The (101) surface of Sr2La4Sn3O2 [I4/mmm] (9.7 Å film) was studied in r²SCAN+rVV10, where its electron affinity equals 2.43 eV. Within HSE12s, the (010) surface plane of Bi2Te2Se [P21/m] (d_slab = 4.3 Å) is found to have an electron affinity of 4.66 eV. The (010) surface plane of GaAlBAs3 [Cm] (d_slab = 5.6 Å) was studied in HSE06, where its electron affinity equals 4.81 eV. Within r²SCAN, the (100) surface of Tl2CdGeS4 [I-42m] (11.5 Å film) is found to have an electron affinity of 4.75 eV. Within LDA, the (100) surface plane of Li2SrAsH [Cmcm] (d_slab = 6.3 Å) is found to have an electron affinity of 2.78 eV. The (110) surface of NpCl4 [I41/amd] (11.6 Å film) was studied in r²SCAN (remark: doubtful: the cell isn't fully relaxed), where its electron affinity equals 6.83 eV. The (11-20) surface plane of indium tin bromide InSnBr3 [R3c] (d_slab = 15.9 Å) was studied in r²SCAN, where its electron affinity equals 3.47 eV. Within r²SCAN, the (010) surface plane of BaCu2Sb2Se6 [P-1] (d_slab = 20.4 Å) is found to have an electron affinity of 4.73 eV.